Computed values

At the LDA+SOC level, VHg (R-3m) (remark: not the ground state; doubtful: it includes the strain energy of another functional's geometry) shows a ΔE relative to P21/m of 210.9 meV per atom.
According to PET-OMAD-S (machine-learned potential), KHCl₂ (I4/mcm) (remark: doubtful: it includes the strain energy of another functional's geometry) has a ΔE relative to P21/m of -43.56 meV per atom.
According to DFT-PBEsol, BaBi2 (Fd-3m) (remark: doubtful) has a ΔE relative to P21/m of 77.16 meV per atom.